DFT results

When Hg3MgS4 [P-43m] is calculated with DFT-PBEsol, the lowest optical phonon at the zone centre (negative if imaginary) is 22.41 cm⁻¹.